Formula, Space group, Theory, Result
Sr₂AgGe₃, #69, r²SCAN, bare conduction-electron plasma energy E_p 1.64 eV; minimum Drude plasma frequency over polarization directions 1.31 eV; lowest plasmon energy 12.41 eV; fraction of incident sunlight absorbed by an opaque specimen 57 %; luminous transmittance of a 10 nm thick film 25 %; spectral width of the hyperbolic regime 0.00 eV
NaNbB₄, #191, r²SCAN, R at λ = 450 nm 39 %; R at λ = 550 nm 44 %; R at λ = 633 nm 47 %; R at λ = 650 nm 47 %
Lu4Al2O9, P21/c, r²SCAN, O 2p orbital occupancy per atom 5.0; normalized first moment of the occupied O 2p projected density of states about the VBM -2.01 eV
Tb₂Ni₂Sn, #71, r²SCAN, CIELAB lightness 78; redness (a*) 0.00; b* coordinate in CIELAB colour space 4; CIELAB chroma C* 4
K2LiPuCl6, P21/c, r²SCAN+U, mean atoms-in-molecules (AIM) basin volume for K 21.7 Å³; mean atoms-in-molecules (AIM) basin volume for Li 3.9 Å³; mean atoms-in-molecules (AIM) basin volume for Pu 20.2 Å³; mean atoms-in-molecules (AIM) basin volume for Cl 34.3 Å³
BiCrSe₃, #11, r²SCAN+rVV10, zz component of the Bi electric-field-gradient tensor in its principal axis system -10.6 ×10²¹ V/m²; (V_xx − V_yy)/V_zz at the Bi site 0.44; Bi NQCC (absolute value) 109 MHz; highest ν_NQR(Bi) 17.8 MHz; zz component of the Cr electric-field-gradient tensor in its principal axis system 0.69 ×10²¹ V/m²; (V_xx − V_yy)/V_zz at the Cr site 0.81
Hf₅AlPb₂, #140, r²SCAN, density of electronic states at ε_F 0.78 per eV per atom
Ag₄Zn₈Al, #25, r²SCAN, wavelength at the reflectance minimum 580 nm; reflectance R(λ_dip) 66 %